According to r2SCAN meta-GGA, a stack of Al2SiO5 on GaN(0001) (interface 2, the N face, (000-1), of GaN against Al2SiO5) (remark: one small model of the interface; the same calculation in HSE06 missed its lab check) has a valence-band offset between GaN and amorphous Al2SiO5, positive when the GaN VBM is higher of 0.71 eV and a ΔEC = EC(a-Al2SiO5) − EC(GaN) of 1.54 eV.